Computed values

compound, symmetry, system, functional, remark, substitution energy [eV]
Be2Si2P3As, C2, "tellurium at the arsenic position, 1 in every 6 substituted", AM05, doubtful: it includes the strain energy of another functional's geometry, 1.3
A15 Nb3Pt, Pm-3n, "Hf substituting for Nb, 1 in 24", HSE06, doubtful: it includes the strain energy of another functional's geometry, -0.4
HfSn2PtS8 (hafnium tin platinum sulfide), P3m1, "selenium at the sulfur position (site 6 of 8), 1 in every 24 substituted", LDA, -, 0.3
MgCd5S6 (magnesium cadmium sulfide), P3m1, "selenium at the sulfur position (site 2 of 6), 1 in every 18 substituted", PET-OMat-S (machine-learned potential), -, 0.1
MgTiFe4, F-43m, "Mn substituting for Mg, 1 in 4", r²SCAN+rVV10, doubtful: it includes the strain energy of another functional's geometry, -0.7
zirconium trisulfide, P21/m, "germanium at the sulfur position (site 2 of 3), 1 in every 24 substituted", HSE06+D3(BJ), doubtful: it includes the strain energy of another functional's geometry, 2.9
In5AlP4Sb2, P1, "germanium at the phosphorus position (site 2 of 4), 1 in every 8 substituted", PBEsol+D3, doubtful: it includes the strain energy of another functional's geometry, 1.1
Ca2RhPt3Si4 (calcium rhodium platinum silicide), C222, "zinc at the silicon position (site 3 of 3), 1 in every 12 substituted", HSE06, -, 0.9
SrLa5In4, P4/mmm, "Ga substituting for In (site 2 of 2), 1 in 16", PBEsol, -, 0.0
HfZr3NbS10 (hafnium zirconium niobium sulfide), P3m1, "selenium at the sulfur position (site 7 of 10), 1 in every 30 substituted", LDA, doubtful: it includes the strain energy of another functional's geometry, 0.8
Sc6ZrSe8 (scandium zirconium selenide), I4/mmm, "tellurium at the selenium position (6-fold site), 1 in every 16 substituted", LDA, -, 1.4
BiBO3, P21/c, "Sb substituting for Bi, 1 in 8", PBEsol, doubtful: the cell isn't fully relaxed, 0.2
Fe3B4 (iron boride), Immm, "gallium at the boron position (9-fold site), 1 in every 20 substituted", r²SCAN+rVV10, doubtful: it includes the strain energy of another functional's geometry, 2.6
Sc5MoN6 (scandium molybdenum nitride), C2/m, "fluorine at the nitrogen position (site 2 of 2), 1 in every 18 substituted", r2SCAN, -, -1.8
La8AsTe4S3, R-3m, "bromine at the sulfur position, 1 in every 6 substituted", HSE06, -, 1.9
In7As2Sb5, P1, "gallium at the indium position (site 1 of 7), 1 in every 14 substituted", r2SCAN, -, 0.0
HfTaSe3Te, P3m1, "arsenic at the tellurium position, 1 in every 4 substituted", MACE-MPA-0 (machine-learned potential), doubtful: it includes the strain energy of another functional's geometry, 0.4
Rh2Cu5 intermetallic, P-1, "zinc at the copper position (next to 8 Cu and 4 Rh), 1 in every 20 substituted", PBEsol, -, -0.7
VSn4S3Se7, P3m1, "bismuth at the tin position (site 2 of 4), 1 in every 12 substituted", PET-OMat-S (machine-learned potential), doubtful: it includes the strain energy of another functional's geometry, 0.9
Au6Ag intermetallic, P4/mmm, "zinc at the silver position, 1 in every 4 substituted", r2SCAN, doubtful, -0.3
La2Ir4NiGe3, P-4m2, "Pt substituting for Ir (site 2 of 3), 1 in 12", BEEF-vdW, doubtful: it includes the strain energy of another functional's geometry, -0.2
Nb4CoP (niobium cobalt phosphide), P4/mcc, "boron at the phosphorus position, 1 in every 4 substituted", PBEsol, -, 1.2
ditantalum silicide, Pnma, "ruthenium at the tantalum position (10-fold site), 1 in every 16 substituted", BLYP, doubtful: it includes the strain energy of another functional's geometry, 0.5
VWSn intermetallic, I4/mmm, "tantalum at the vanadium position, 1 in every 10 substituted", PET-MAD-S 1.6 (machine-learned potential), -, 0.3